Within SevenNet-l3i5 (machine-learned potential), Mn3Pt4Ni4 [Immm] ((001) biaxial strain, ε = -2.25%) (remark: not the ground state; doubtful: it relaxed to a cell whose proportions differ from the given one's by over 8%) is found to have a volume of 13.1 Å³ per atom.
Within PBEsol, Ir12Co2Ni [I4/m] ((001) biaxial strain, ε = -0.8%) is found to have a volume of 13.3 Å³ per atom.
ZrSc2Pt3Cd3 [Amm2] was studied in PET-OMAD-S (machine-learned potential), where its volume equals 18.7 Å³ per atom.
Within HSE06, KAgO2 [Pmmm] is found to have a volume of 16.1 Å³ per atom.
Al3GaSe6 [Cm] ((001) biaxial strain, ε = -1.5%) was studied in PET-OMAD-S (machine-learned potential), where its volume equals 26.7 Å³ per atom.
SrCaZnP2 [Cmc21] ((001) biaxial strain, ε = -2%) was studied in PET-OMat-S+D3(BJ) (machine-learned potential), where its volume equals 22.1 Å³ per atom.
Within PET-OMAD-S (machine-learned potential), Mg2Sc2Pd3Pt9 [Fmm2] is found to have a volume of 15.1 Å³ per atom.
Zr2TeSe [P-1] was studied in PBEsol, where its volume equals 21.4 Å³ per atom.